First-principles data

When CuZnGaSe3 (space group Cm) is calculated with PBEsol, the calculated band gap is 0.00 eV.
When PdIn2Br4Cl2 (space group I4/mmm) is calculated with PBEsol+DMFT, the calculated band gap is 0.00 eV.
We ran N12 on TiCoIrCu (space group P4222) and found that its calculated band gap is 0.00 eV.
We ran HSE06 on MoRhNiAg (space group P4mm) and found that its calculated band gap is 0.00 eV.
When Mg3Hg2STe4 (space group R3m) (uniaxial [1-100] strain of +2%) is calculated with r2SCAN, the calculated band gap is 0.70 eV.
We ran PBEsol+DMFT on RuCo3Ni3 (space group R3m) and found that its calculated band gap is 0.00 eV.
We ran PBEsol+DMFT on CoAgCu3 (space group R3m) and found that its calculated band gap is 0.00 eV.
We ran GW (G₀W₀@PBEsol) on K2MgCl2I2 (space group I4/mmm) (pressure: 1.5 GPa) and found that its calculated band gap is 6.10 eV.